Calculated properties

formula & space group & case & theory & result \\
\hline
Li2TiN2 & P-3m1 & (11-20) surface, 9.1 Å film & LDA & IP 3.99 eV \\
rhombohedral Al$_6$PtLa$_2$Si$_4$ & R-3m & (10-11)-oriented surface, 7.2 Å film & HSE06 & average DOS within approximately ±0.2 eV of the Fermi level 0.235 states/eV per atom \\
hexagonal Al$_3$NiSr$_3$Ge$_2$ & P-62m & - & MACE-MPA-0 (machine-learned potential) & G$_H$ 27.41 GPa; Young's modulus (Voigt–Reuss–Hill average) 68.72 GPa; elastic tensor component C$_{11}$ 62.91 GPa; elastic tensor component C$_{12}$ 32.50 GPa; elastic tensor component C$_{13}$ 32.14 GPa; elastic tensor component C$_{33}$ 110.2 GPa \\
orthorhombic Mo$_4$Nb & Fmmm & (010)-oriented surface, 6.7 Å film & r²SCAN & average DOS within approximately ±0.2 eV of the Fermi level 0.891 states/eV per atom \\